an added Ag atom in a-La2Si2O7 (mean over cells' lowest sites) was studied in DD-PBE0 on r2SCAN geometries (remark: not checked against measurements; a learned potential made the glass), where its (+/2+) thermodynamic transition level above the valence band edge equals 1.68 eV and its (−/+) thermodynamic transition level above the valence band edge equals 4.94 eV.
Within r²SCAN, the recoil ejection of H from the surface of H-passivated Si(111) (initially one H per top-layer Si) with HF added at a coverage of 3.5 nm⁻² (kick along the outward normal to the H atom, which has 1 H-Si bond to the surface and is outermost, 1.15 nm² cell at 0 K) is found to have an initial length of the H–Si bond to the surface of 1.48 Å and a q_Bader of the kicked H (before the kick) of -0.62 e.
a layer of atomic O on the TiN(100) surface (5.6 O atoms/nm²) was studied in RPBE on rescaled rev-vdW-DF2 geometries (remark: the same calculation in rev-vdW-DF2 missed its lab check on pure metals; metastable, as a structure with a displaced host atom lies lower), where its E_ads per O atom vs. gas-phase H2O − H2, negative when exothermic equals 0.04 eV.
Within LAK on r2SCAN geometries, a Zn atom (bonded to 4 O; 2.50 Å from the defect) at two interstitial H from a split H2 (charge 0; as one H on metal and a hydroxyl; the metals nearest to either H are In at 1.9 Å, Zn at 2.4 Å, Zn at 2.4 Å, Zn at 2.5 Å and Zn at 2.5 Å) in amorphous In-Ga-Zn-O (In:Ga:Zn = 2:1:2) (remark: such values missed their lab check; a learned potential made the glass) is found to have a ⁶⁷Zn NMR quadrupolar coupling parameter C_Q of -25.0 MHz.
the reaction Rh(MeCp)(chd)* → Rh(cyclo[C(CH2)CHCHCHCH])(chd)* + H* on Rh(211) precovered with 7.9 NH per nm² (1.78 nm² cell, chd: 1,3-cyclohexadiene) was studied in rev-vdW-DF2, where its C-H separation at the saddle point for the dissociating bond equals 1.56 Å, its imaginary frequency of the transition state (magnitude, rigid slab) equals 961 cm-1, its q_ads(TS), net Bader charge equals -0.10 e and its ΔZPE‡ (forward) equals -0.13 eV.
the gas-phase dissociative electron attachment e⁻ + SeMe(OtBu) → SeMe + OtBu⁻ was studied in r2SCAN-D4//ωB97X-D3(BJ) (remark: not checked against measurements), where its minimum energy thermochemically required for the reaction at 0 K equals 0.43 eV.
Bi on Mg's site in MgO in Fm-3m (charge +3, no free-carrier scattering, 1e20 defects/cm³) was studied in HSE06 (partly with r2SCAN force constants) + T-matrix and Boltzmann transport (remark: the same calculation in r2SCAN missed its lab check on dopants that give free carriers), where its mean phonon-defect scattering rate τ⁻¹ at 2 THz from the mass perturbation VM alone equals 16 ns⁻¹, its mean phonon-defect scattering rate τ⁻¹ at 3 THz from the mass perturbation VM alone equals 710 ns⁻¹, its mean phonon-defect scattering rate τ⁻¹ at 4 THz from the mass perturbation VM alone equals 140 ns⁻¹, its mean phonon-defect scattering rate τ⁻¹ at 6 THz from the mass perturbation VM alone equals 44 ns⁻¹, its mean phonon-defect scattering rate τ⁻¹ at 8 THz from the mass perturbation VM alone equals 26 ns⁻¹ and its mean phonon-defect scattering rate τ⁻¹ at 12 THz from the mass perturbation VM alone equals 22 ns⁻¹.
Within RPBE ΔSCF on r2SCAN+rVV10 geometries, an O atom (in C4H10O3P; bonded to P, and to Mo of the surface; accepting an H bond from O) of reacted BuPO3H2 (split into C4H10O3P (on Mo) and H (on O)) on Mo(110), with half a layer of O in threefold hollows (2×1) (coverage 0.55 per nm²) (remark: not checked against measurements; other products may be lower) is found to have a core-level O 1s binding-energy shift (relative to O bonded to P in gaseous BuPO3H2, after adding the adsorbate-free surface's work function) of -0.23 eV.
A silver substitutional on aluminum in corundum (Al2O3) (net spin 1 μB at charge -1 and 0 μB at charge -2) was studied in HSE06, where its (2−/−) thermodynamic transition level above the valence band edge equals 3.72 eV and its (2−/−) thermodynamic transition level below the conduction band edge equals 4.40 eV.
Within r2SCAN + one-dimensional multiphonon theory with HSE06 coupling, a sulfur substitutional on oxygen in ordered Hf0.5Zr0.5O2 in Pc, no. 7 (on the O site with 2 Hf + 1 Zr neighbours at a mean 2.11 Å, net spin 0 μB at charge +4 and 1 μB at charge +3, in a metastable form at charge +4) (remark: it has rearranged away from the named sites; one charge is never the lowest (negative U); the host also self-traps holes; the repulsion is overstated; such values missed their lab check badly, and real capture can be far faster) is found to have a direct non-radiative multiphonon capture cross-section for holes at room temperature, defect initially in charge state +3 of 8.2e-22 cm².
anatase TiO2 (I41/amd) with W on 6.25% of the Ti sites (1.8×10²¹ cm⁻³) (periodic array of neutral dopants, at the undoped r2SCAN lattice, no spin-orbit coupling) was studied in TASK on r2SCAN geometries (remark: not checked against measurements), where its electron Fermi energy (EF − Ec) with the donors replaced by host atoms and their electrons compensated by jellium equals 0.607 eV.
An O atom (bonded to 1 Ga and 3 Zn; 3.21 Å from the defect) at an O vacancy (charge 0; the missing O was bonded to 1 Ga and 2 Zn; nearest metals Zn at 1.6 Å, Zn at 1.6 Å, Ga at 1.6 Å, Zn at 3.3 Å and Zn at 3.4 Å) in amorphous gallium zinc oxide with an atomic Ga:Zn ratio of 1:2 was studied in r²SCAN (remark: not checked against measurements; a learned potential made the glass; with the core hole its sign may differ), where its initial-state ΔBE(O 1s) vs. the O mean in the defect-free film equals 0.20 eV and its O 1s BE shift (initial state only, same atom, defective minus pristine) equals -0.09 eV.
Within HSE06 on r2SCAN+rVV10 geometries, rock salt Al0.67Sc0.33N with As on 4.17% of the anion sites (stress-free, one quasi-random Al32Sc16N46As2 cell) (remark: the same calculation in r2SCAN+rVV10 missed its lab check) is found to have an energy difference from the wurtzite phase, E − E_wurtzite of 207.8 meV per formula unit.
Within r2SCAN+rVV10, a W vacancy near the interface of amorphous HfO2 on monolayer WSe2 (3.2 Å into the monolayer WSe2 from interface 1, at a site bonded to 6 Se) (remark: one site in one model; a metastable level in HSE06; the carrier is trapped on other atoms nearby; not converged with the cell's size; the same calculation in HSE06 missed its lab check) is found to have a trap energy above the valence band of 1L WSe2, -2/-3 transition of 1.00 eV.
Within PBEsol on r2SCAN geometries, dissolved Os in Ta2N in P-31m (rich limits set by the pure elements or spontaneous vacancies, ignoring other compounds) (remark: the same calculation in r2SCAN missed its lab check) is found to have an equilibrium activation energy Q for diffusion via Ta vacancies in the Ta-rich limit, measured from its lowest-energy site of 5.71 eV and an equilibrium activation energy for diffusion by the Ta vacancy mechanism, relative to its most stable site (N-rich limit) of 4.12 eV.
Within ωB97M-V/SMD//B3LYP-D4, acid hydrolysis of the Si–O bond in SiF3-OTi(OH)3 (titanium silicate cluster model) with H3O⁺ in aqueous solution (3 further explicit waters, etchant at 1 mol/L, associative path) (remark: this method missed its lab check; includes the metal's uptake of water; the metal may hold too few waters; forms with a further bridge, which can be much lower, were left out) is found to have an electronic energy change from the isolated reactants to the product complex of -91.6 kJ/mol.